Calculated properties

slab model of the orthorhombic Pca21 ZrO2 (010) surface (free-standing, 6 cation layers), polar c axis, 2×1 surface cell (54 Å²), unpassivated, 2 Al_Zr + 1 V_O per cell, Al in the subsurface (second) cation layer; r2SCAN+rVV10 (remark: not checked against measurements); effective coordination number averaged over Al sites: 4.5; avg. bond length (Al): 1.833 Å; mean Al Bader charge: 2.49 e; d_min(Al–Al): 3.25 Å; d_min(Al–V_O): 2.15 Å; mean Δ(bond vector) far from dopants: 0.02 Å